Calculations on trigonal lithium hexafluorozirconate with vdW-DF3-opt2 yield a calculated band gap of 6.76 eV.